Computed values

When a Ga atom (neighbours O at 1.82, 1.82, 1.89 and 1.89 Å; nearest metal Zn at 2.90 Å; 4.36 Å from the defect) at interstitial H (charge 0; as H on metal; nearest metals Zn at 1.8 Å, In at 2.2 Å, In at 3.0 Å, Zn at 3.1 Å and Zn at 3.3 Å) in a-InGaZnO4 at a low density of 5.53 g/cm³ is calculated with HSE06 on r²SCAN geometries (remark: a learned potential made the glass; the structure isn't a minimum in HSE06; this form is never the stable one in HSE06), the net s spin on the atom (in its PAW sphere) is 0.001 electrons, the net p spin on the atom (in its PAW sphere) is 0.002 electrons and the net d spin on the atom (in its PAW sphere) is 0.001 electrons.